DFT results

formula	symmetry	system	method	result
GaAlSb2	R3m	(11-20) surface, 4.3 Å film	DFT (PBEsol)	specific surface energy 0.5 J/m²
CuAu-ordered AlGaN2	-	-	HSE06@PBE	calculated largest Eg near the Fermi energy 4.170 eV; calculated occupied-unoccupied gap 4.170 eV